First-principles data

crystal  symmetry  case  functional  remark  formation energy E_f [eV]
AuPd3P8  #148  neutral B interstitial (B_i), 24-site supercell, all Δμ = 0 relative to the elemental phases  BEEF-vdW  doubtful: it includes the strain energy of another functional's geometry  2.3